DFT results

Formula	Symmetry	Case	Theory	Result
NiPtF2	R-3m	(01-111) surface, ending in F over Ni and, on the other side, ending in Pt over F	r2SCAN+rVV10	mean specific surface energy 0.30 J m⁻²; average of the principal surface stresses (mean of both faces, tension positive) -1.0 N/m
(001)-oriented Ge3Li2Sm2 surface	Cmcm, #63	terminated by LiGe over Sm2Ge	r2SCAN	E_surf 0.9 J m⁻²
(011)-oriented Mn3Se4 surface	P-1, #2	terminated by Se over Mn	r2SCAN	direction-averaged surface stress (tensile positive) 1.2 N/m
(10-2)-oriented CaF5W surface	C2/c, #15	terminated by F over CaWF3, from the bulk band edges	HSE06	EA 1.4 eV
Ag3NbS2Se2	Cmm2, #35	H_i, at the defect's most favorable μ limit	r2SCAN+rVV10 with HSE06 band edges	E_f(q = +1, E_F = E_VBM) 1.06 eV; E_f(q = 0, E_F = E_VBM) 2.11 eV; E_f(q = -1, E_F = E_VBM) 3.46 eV
(010)-oriented orthorhombic LaO3Y surface	-	terminated by half a layer of LaO over O	r2SCAN	unoccupied surface-state position below the conduction band edge 1.76 eV; direction-averaged surface stress (tensile positive) 0.6 N/m
SnNb2O6	C2/c	Nb vacancy	r2SCAN with HSE06 band edges	luminescence band width at 300 K for capture of an electron by the defect with charge 0 0.56 eV
AgS3Sb	R-3, #148	-	r2SCAN+rVV10	energy above the hull (EAH) 37 meV per atom; atomisation energy per atom 3.21 eV atom⁻¹; D_calc 4.95 g cm⁻³; E_form (SOC) -0.170 eV atom⁻¹